Simulation summary

Compound & System & Functional & Remark & Bader charge of N (ground state) [e] & Bader charge of N (with the core hole, counting its charge) [e] \\
\hline
pristine β-Si$_3$N$_4$(0001) & surface N atom (bonded to H and 2 Si; 0.3 Å below the adsorbate-free surface's top heavy atom) beside reacted HCl (split into Cl (on Si) and H (on N)), coverage 0.67 per nm² & r²SCAN on r²SCAN+rVV10 geometries & the surface is metastable, as it has a lower form; other products may be lower & -1.97 & -1.57 \\